Crystal & Symmetry & Functional & Volume [Å³/atom] \\
\hline
Mg3Mn2Si4O14 & C2/c & r2SCAN+U & 11.3 \\
Cs$_{4}$ICl$_{3}$ & No. 65 & r2SCAN+rVV10 & 45.2 \\
Y2IrAl4Ge2 & I4/mmm & DFT-r2SCAN & 19.2 \\
Cs$_{3}$PaPu$_{2}$Se$_{6}$ & No. 12 & r2SCAN+rVV10 & 33.8 \\
La2Ni3RuSi4 & P-4m2 & DFT-r2SCAN & 16.4 \\
BaIrGa6 & P4/mmm & DFT-r2SCAN & 20.0 \\
K3CeBi3S8 & R-3m & r2SCAN+rVV10 & 28.5 \\
VMoP$_{2}$ & No. 164 & DFT-r2SCAN & 13.8 \\